Computed values

- CuCo3N (No. 221): GGA-PBEsol density of states within about 0.4 eV of the Fermi level 1.091 states/eV per atom, spin polarisation near the Fermi level -52.92 %, largest spin moment on one atom 1.254 μB
- Mo5V6Ti (No. 65): GGA-PBEsol lowest optical phonon at the zone centre (negative if imaginary) 138.2 cm⁻¹
- SnGe4Si (No. 8): r²SCAN hole mass (harmonic mean over directions) 0.060 m_e
- NiPt5Fe4 (No. 123): HISS calculated band gap 0.0 eV
- Cu2CaAs2 (100) (No. 129), 8.2 Å thick layer: HSEsol density of states within about 0.2 eV of the Fermi level 0.374 states/eV per atom
- GaCo2Nb (No. 225), In incorporated on the Ga sublattice, site fraction 1/8: GGA-PBEsol density of states within about 0.4 eV of the Fermi level 0.513 states/eV per atom, spin polarisation near the Fermi level 9.24 %, net spin moment of the cell 15.96 μB, largest spin moment on one atom 1.013 μB
- In5Rh2 (110) (No. 12), 11.1 Å thick layer: BEEF-vdW density of states within about 0.2 eV of the Fermi level 0.481 states/eV per atom
- Ga6Ta10C (No. 162), neutral vacant Ta site (site 2 of 3), 34-atom simulation cell: r²SCAN mean outward shift of the defect site's first shell of neighbours -0.121 Å, largest shift of a host atom 0.149 Å
- NaCl-type cadmium(II) selenide, Er incorporated on the Cd sublattice, site fraction 1/16: r²SCAN (remark: doubtful) density of states within about 0.4 eV of the Fermi level 0.168 states/eV per atom, spin polarisation near the Fermi level -77.55 %
- GaMnCuS3 (No. 1): GGA-PBEsol lattice constant a 3.767 Å, lattice constant b 5.360 Å, lattice constant c 6.529 Å, density 4.136 g/cm³, mean distance to the nearest neighbour 2.276 Å, mean distance from S to its 4 nearest neighbours 2.313 Å
- Ra2TeF2 (No. 139): LAK calculated band gap 2.9 eV
- Ag5Zr (100) (No. 12), 13.1 Å thick layer: r2SCAN+SOC density of states within about 0.2 eV of the Fermi level 0.527 states/eV per atom
- Al2CrHf3C2 (No. 156), neutral interstitial O, 32-atom simulation cell: mBEEF density of states within about 0.4 eV of the Fermi level 0.322 states/eV per atom, spin polarisation near the Fermi level 2.61 %, net spin moment of the cell 8.139 μB, largest spin moment on one atom 2.497 μB
- Ge5S2Se2Te (11-20) (No. 160), 7.8 Å thick layer: DFT-LDA (remark: doubtful: it includes the strain energy of another functional's geometry) surface energy 0.4 J/m²
- NbS2 (niobium(IV) sulfide), P incorporated on the S sublattice in a sheet, site fraction 1/24: DFT-LDA density of states within about 0.4 eV of the Fermi level 0.402 states/eV per atom
- TaTiO4 (No. 14), neutral vacant O site (next to 1 Ta and 2 Ti), 36-atom supercell, referenced to the pure elements: SevenNet-l3i5 (machine-learned potential) formation energy 5.5 eV